Within r2SCAN+rVV10, amorphous Sb39As7Te54 (remark: a learned potential made the glass) is found to have a ρ of 5.879 g/cm3, a modulus of elasticity of 22.4 GPa, a mean coordination of 2.75, a mean bond length ⟨d⟩ of 2.875 angstrom and a formation energy E_f of 0.0235 eV per atom.

melt-quenched amorphous Si–Se–S (15 at.% Si, 62 at.% Se and 23 at.% S) was studied in r2SCAN+rVV10 (remark: a learned potential made the glass), where its ρ equals 3.356 g/cm3, its modulus of elasticity equals 10.2 GPa, its mean coordination equals 2.30, its mean bond length ⟨d⟩ equals 2.264 angstrom and its formation energy E_f equals -0.176 eV per atom.

Within a learned potential, melt-quenched amorphous TaSiAlOx (Ta:Si:Al = 45:33:22) is found to have a ρ of 4.526 g/cm3, an atomic number density ρ0 of 65.08 atoms/nm³ and an average cation coordination number of 4.595.

a-FeCoB (atomic ratio Fe:Co:B = 70:10:20) was studied in r2SCAN (remark: a learned potential made the glass), where its ρ equals 7.465 g/cm3, its mean coordination equals 12.3, its mean bond length ⟨d⟩ equals 2.470 angstrom and its formation energy E_f equals 0.0172 eV per atom.